tetragonal YIn$_{4}$P$_{5}$ (I-4m2, No. 119) by PET-OMat-S (machine-learned potential) -> shear modulus (Hill average) 17.67 GPa, Young's modulus (Hill average) 48.02 GPa, elastic constant C11 96.93 GPa, elastic constant C12 25.99 GPa, elastic constant C13 45.63 GPa, elastic constant C33 82.42 GPa
trigonal InBPAs (P3m1, No. 156) by DFT (r2SCAN) -> shear modulus (Hill average) 51.31 GPa, Young's modulus (Hill average) 127.8 GPa, elastic constant C11 141.3 GPa, elastic constant C12 45.30 GPa, elastic constant C13 37.70 GPa
rhombohedral CdPbPAs (R3m, No. 160) by PET-OMAD-S (machine-learned potential) -> shear modulus (Hill average) 16.05 GPa, Young's modulus (Hill average) 43.25 GPa, elastic constant C11 84.71 GPa, elastic constant C12 43.64 GPa, elastic constant C13 23.76 GPa, elastic constant C33 76.84 GPa
cubic V$_{6}$RhSi (Pm-3, No. 200) by PET-OMAD-S (machine-learned potential) -> shear modulus (Hill average) 94.16 GPa, Young's modulus (Hill average) 244.4 GPa, elastic constant C11 350.3 GPa, elastic constant C12 127.1 GPa, elastic constant C44 84.04 GPa, Poisson's ratio (Hill average) 0.298
trigonal KScS$_{2}$ (P-3m1, No. 164) by PET-MAD-S 1.6+D3(BJ) (machine-learned potential) -> shear modulus (Hill average) 34.21 GPa, Young's modulus (Hill average) 84.19 GPa, elastic constant C11 104.7 GPa, elastic constant C12 28.47 GPa, elastic constant C13 23.98 GPa, elastic constant C33 106.5 GPa
Zn3Te2Se (Immm) by SevenNet-l3i5 (machine-learned potential) -> shear modulus (Hill average) 22.52 GPa, Young's modulus (Hill average) 59.73 GPa, Poisson's ratio (Hill average) 0.326, longitudinal speed of sound in a polycrystal 3.661 km/s, transverse speed of sound in a polycrystal 1.860 km/s, elastic Debye temperature 219.7 K
SrCa2Zn2P4 (C2/m) by MACE-MPA-0 (machine-learned potential) -> shear modulus (Hill average) 35.38 GPa, Young's modulus (Hill average) 88.59 GPa, highest zone-centre vibration of the computed cell 396.1 cm⁻¹, energy of mixing from Sr3Zn2P4 and Ca3Zn2P4 in the C2/m structure 21.38 meV/atom, Poisson's ratio (Hill average) 0.252, longitudinal speed of sound in a polycrystal 5.445 km/s
HfPdCuIn (F-43m) by PET-OMat-S (machine-learned potential) -> shear modulus (Hill average) 37.71 GPa, Young's modulus (Hill average) 103.2 GPa, elastic constant C11 151.3 GPa, elastic constant C12 120.8 GPa, elastic constant C44 67.96 GPa, Poisson's ratio (Hill average) 0.369
rhombohedral B$_{7}$P$_{3}$As$_{2}$Sb$_{2}$ (R3m, No. 160) by PET-OMat-S (machine-learned potential) -> shear modulus (Hill average) 109.1 GPa, Young's modulus (Hill average) 254.7 GPa, elastic constant C11 276.8 GPa, elastic constant C12 55.70 GPa, elastic constant C13 43.12 GPa, elastic constant C33 309.0 GPa
tetragonal Ag$_{2}$CdGeTe$_{4}$ (I-4, No. 82) by DFT (PBEsol) -> shear modulus (Hill average) 14.57 GPa, Young's modulus (Hill average) 39.57 GPa, elastic constant C11 59.00 GPa, elastic constant C12 39.99 GPa, elastic constant C13 40.86 GPa, elastic constant C33 57.14 GPa
triclinic AgZn$_{3}$InO$_{5}$ (P1, No. 1) by DFT (r2SCAN) -> shear modulus (Hill average) 26.87 GPa, Young's modulus (Hill average) 75.27 GPa, Poisson's ratio (Hill average) 0.401, longitudinal speed of sound in a polycrystal 5.120 km/s, transverse speed of sound in a polycrystal 2.082 km/s
Rb2KTeH (P4/mmm) by PET-OMat-S (machine-learned potential) -> shear modulus (Hill average) 9.19 GPa, Young's modulus (Hill average) 22.55 GPa, elastic constant C11 28.94 GPa, elastic constant C12 5.35 GPa, elastic constant C13 6.63 GPa, elastic constant C33 28.59 GPa
Zr6CdGa (Pm-3) by SevenNet-l3i5 (machine-learned potential) -> shear modulus (Hill average) 21.87 GPa, Young's modulus (Hill average) 60.54 GPa, elastic constant C11 137.2 GPa, elastic constant C12 61.56 GPa, elastic constant C44 14.90 GPa, Poisson's ratio (Hill average) 0.384
CsCO3 (R-3c) by HISS -> shear modulus (Hill average) 3.71 GPa, Young's modulus (Hill average) 10.11 GPa, elastic constant C11 21.79 GPa, elastic constant C12 9.85 GPa, elastic constant C13 10.37 GPa, elastic constant C33 12.22 GPa
rhombohedral Li$_{4}$SrAs$_{2}$ (R-3m, No. 166) by MACE-MPA-0 (machine-learned potential) -> shear modulus (Hill average) 29.78 GPa, Young's modulus (Hill average) 71.11 GPa, elastic constant C11 93.82 GPa, elastic constant C12 20.25 GPa, elastic constant C13 12.28 GPa, elastic constant C33 74.55 GPa
Zr3Nb3Ir2 (R32) by MACE-MPA-0 (machine-learned potential) -> shear modulus (Hill average) 38.04 GPa, Young's modulus (Hill average) 106.6 GPa, elastic constant C11 229.2 GPa, elastic constant C12 151.2 GPa, elastic constant C13 161.7 GPa, elastic constant C33 215.9 GPa
triclinic ordered Cs$_{0.5}$K$_{0.5}$SbS$_{0.5}$Se$_{1.5}$ (P1, No. 1) by GAM -> shear modulus (Hill average) 4.52 GPa, Young's modulus (Hill average) 11.68 GPa, highest zone-centre vibration of the computed cell 351.8 cm⁻¹, Poisson's ratio (Hill average) 0.292, longitudinal speed of sound in a polycrystal 2.093 km/s, transverse speed of sound in a polycrystal 1.135 km/s
orthorhombic B$_{4}$PAs$_{2}$Sb (Pmm2, No. 25) by PET-OMAD-S (machine-learned potential) -> shear modulus (Hill average) 100.5 GPa, Young's modulus (Hill average) 240.9 GPa, Poisson's ratio (Hill average) 0.198, Vickers hardness (empirical estimate) 15.18 GPa, longitudinal speed of sound in a polycrystal 7.219 km/s, transverse speed of sound in a polycrystal 4.429 km/s
rhombohedral ordered Cd$_{0.25}$Mg$_{0.75}$S$_{0.75}$Se$_{0.25}$ (R3m, No. 160) by SevenNet-0 (machine-learned potential) -> shear modulus (Hill average) 18.20 GPa, Young's modulus (Hill average) 48.87 GPa, elastic constant C11 80.61 GPa, elastic constant C12 38.57 GPa, elastic constant C13 33.95 GPa, elastic constant C33 91.78 GPa
TiTaAgAl5 (P4/mmm) by SevenNet-l3i5 (machine-learned potential) -> shear modulus (Hill average) 30.30 GPa, Young's modulus (Hill average) 83.87 GPa, elastic constant C11 153.2 GPa, elastic constant C12 134.1 GPa, elastic constant C13 85.84 GPa, elastic constant C33 168.6 GPa
orthorhombic CaCu$_{2}$SiS$_{2}$Se$_{2}$ (Fmm2, No. 42) by DFT (r2SCAN) -> shear modulus (Hill average) 23.58 GPa, Young's modulus (Hill average) 63.02 GPa, Poisson's ratio (Hill average) 0.337, longitudinal speed of sound in a polycrystal 4.826 km/s, transverse speed of sound in a polycrystal 2.396 km/s
monoclinic GeN$_{3}$Cl (P2$_{1}$/m, No. 11) by DFT (PBEsol) -> shear modulus (Hill average) 6.82 GPa, Young's modulus (Hill average) 16.13 GPa, Poisson's ratio (Hill average) 0.182, longitudinal speed of sound in a polycrystal 2.429 km/s, transverse speed of sound in a polycrystal 1.515 km/s
orthorhombic SrMg$_{3}$S$_{4}$ (Cmmm, No. 65) by MACE-MPA-0 (machine-learned potential) -> shear modulus (Hill average) 38.95 GPa, Young's modulus (Hill average) 97.59 GPa, Poisson's ratio (Hill average) 0.253, longitudinal speed of sound in a polycrystal 6.315 km/s, transverse speed of sound in a polycrystal 3.632 km/s, elastic Debye temperature 440.2 K
BaMgZn2 (Amm2) by MACE-MPA-0 (machine-learned potential) -> shear modulus (Hill average) 11.25 GPa, Young's modulus (Hill average) 29.10 GPa, Poisson's ratio (Hill average) 0.294, longitudinal speed of sound in a polycrystal 2.978 km/s, transverse speed of sound in a polycrystal 1.609 km/s, elastic Debye temperature 176.2 K
hexagonal CaMoN$_{2}$ (P6$_{3}$/mmc, No. 194) by PET-MAD-S 1.6+D3(BJ) (machine-learned potential) -> shear modulus (Hill average) 160.5 GPa, Young's modulus (Hill average) 388.4 GPa, elastic constant C11 435.4 GPa, elastic constant C12 153.6 GPa, elastic constant C13 87.14 GPa, elastic constant C33 482.7 GPa
monoclinic ordered FrRbAg$_{2}$Te$_{0.5}$Se$_{1.5}$ (Cm, No. 8) by DFT (PBEsol) -> shear modulus (Hill average) 16.00 GPa, Young's modulus (Hill average) 40.80 GPa, highest zone-centre vibration of the computed cell 178.4 cm⁻¹, energy of mixing from FrRbAg2Te2 and FrRbAg2Se2 in the P-3m1 structure 6.346 meV/atom, Poisson's ratio (Hill average) 0.275, longitudinal speed of sound in a polycrystal 2.887 km/s
triclinic RbGaBrCl$_{2}$ (P1, No. 1) by PET-OMat-S (machine-learned potential) -> shear modulus (Hill average) 2.15 GPa, Young's modulus (Hill average) 5.70 GPa, highest zone-centre vibration of the computed cell 340.5 cm⁻¹, energy of mixing from RbGaCl3 and RbGaBr3 in the C2/m structure -0.405 meV/atom, Poisson's ratio (Hill average) 0.324, longitudinal speed of sound in a polycrystal 1.739 km/s
cubic ordered Hf$_{0.25}$Ti$_{0.75}$RhAs (P-43m, No. 215) by PET-OMAD-S (machine-learned potential) -> shear modulus (Hill average) 56.71 GPa, Young's modulus (Hill average) 151.9 GPa, highest zone-centre vibration of the computed cell 275.5 cm⁻¹, energy of mixing from TiRhAs and HfRhAs in the F-43m structure 5.455 meV/atom, Poisson's ratio (Hill average) 0.339, longitudinal speed of sound in a polycrystal 5.252 km/s
tetragonal ordered AgIn$_{0.5}$Ga$_{0.5}$Se$_{2}$ (I-42m, No. 121) by DFT (PBEsol) -> shear modulus (Hill average) 16.18 GPa, Young's modulus (Hill average) 44.35 GPa, elastic constant C11 68.05 GPa, elastic constant C12 50.47 GPa, elastic constant C13 50.93 GPa, elastic constant C33 75.08 GPa
triclinic BiTeH (P-1, No. 2) by rVV10 -> shear modulus (Hill average) 9.86 GPa, Young's modulus (Hill average) 25.30 GPa, Poisson's ratio (Hill average) 0.283
Sn6SiO8 (F-43m) by DFT (LDA) -> shear modulus (Hill average) 20.88 GPa, Young's modulus (Hill average) 54.98 GPa, elastic constant C11 66.54 GPa, elastic constant C12 41.54 GPa, elastic constant C44 29.46 GPa
cubic ZrRuIrAl (F-43m, No. 216) by DFT (PBEsol) -> shear modulus (Hill average) 110.7 GPa, Young's modulus (Hill average) 285.2 GPa, elastic constant C11 375.9 GPa, elastic constant C12 148.0 GPa, elastic constant C44 108.7 GPa, Poisson's ratio (Hill average) 0.288